formula, system, functional, remark, segregation energy relative to the same defect in bulk RuAl (negative = favourable) [eV]
diffusion of the pair of substitutional Ge and a vacancy on Ru sites along the Σ3 (112)[1-10] symmetric tilt grain boundary in CsCl-type RuAl, -, RPBE, "not checked against measurements; the defect's lowest form includes an antisite, and might come apart", -1.00
diffusion of the interstitial O along the coincidence interface of RuAl(110) with Ti(0001), "10:18 interface supercell, azimuthal rotation 5.3°, misfit strain of -2.2% and -4.2% taken up by Ti", r²SCAN, this method missed its lab check; an idealized interface; the defect probably lies lower away from the interface, -2.90